Calculated properties

* monoclinic SiO2 (space group No. 15), point defect Nb_Si (site 1 of 2), 1 of 18 replaced: r2SCAN+rVV10 substitution energy E_sub 2.86 eV
* tetragonal AlGaPt2Sr (space group No. 119), point defect Pd_Pt, 1 of 10 replaced: r2SCAN substitution energy E_sub 0.65 eV
* monoclinic CuIrBa (space group No. 12), point defect Ca_Ba, 1 of 12 replaced: PET-OMat-S (machine-learned potential) substitution energy E_sub -0.13 eV
* HfPdCuGa (space group F-43m), Zr substituting for Hf, 1 in 8: PBEsol substitution energy E_sub -0.14 eV
* tetragonal NiSrSiN (space group No. 129), point defect As_N, 1 of 8 replaced: PBEsol substitution energy E_sub 2.27 eV
* trigonal TaSi2 (space group No. 153), point defect Ti_Si, 1 of 18 replaced: r2SCAN+SOC substitution energy E_sub 0.83 eV
* BeCdZn2S4 (space group R3m), N substituting for S (next to 1 Be and 3 Zn), 1 in 16: PBEsol substitution energy E_sub 2.43 eV
* trigonal Ga3Sc9O2 (space group No. 164), point defect Zn_Ga (site 2 of 2), 1 of 6 replaced: PET-MAD-S 1.6 (machine-learned potential) substitution energy E_sub 0.82 eV
* monoclinic Sn5Ge2Si5 (space group No. 6), point defect Bi_Sn (next to 1 Ge and 3 Sn), 1 of 10 replaced: PBEsol substitution energy E_sub 0.64 eV
* cubic Co7Zr4Ge6 (space group No. 229), point defect Al_Co (6-fold site), 1 of 14 replaced: rMS-RPBEl (remark: doubtful: it includes the strain energy of another functional's geometry) substitution energy E_sub 1.80 eV
* monoclinic In7AsSb6 (space group No. 8), point defect Pb_In (site 7 of 7), 1 of 21 replaced: PBEsol substitution energy E_sub 0.94 eV
* Ca4BiTe2I (space group I4/mmm), Ge substituting for Bi, 1 in 4: r2SCAN (remark: doubtful) substitution energy E_sub 1.82 eV
* α-PbO2-type SnO2 (space group No. 60), point defect As_O, 1 of 16 replaced: r2SCAN substitution energy E_sub 7.12 eV
* monoclinic Zn4CdSeTe4 (space group No. 8), point defect Hg_Cd, 1 of 5 replaced: r2SCAN+D3(BJ) (remark: doubtful: it includes the strain energy of another functional's geometry) substitution energy E_sub 0.84 eV
* trigonal SnHf2S4Se2 (space group No. 156), point defect As_S (site 4 of 4), 1 of 16 replaced: PBEsol (remark: doubtful: it includes the strain energy of another functional's geometry) substitution energy E_sub 2.59 eV
* trigonal Mg2SiO4 (space group No. 164), point defect Au_Si, 1 of 6 replaced: HSE06 (remark: doubtful: it includes the strain energy of another functional's geometry) substitution energy E_sub 11.47 eV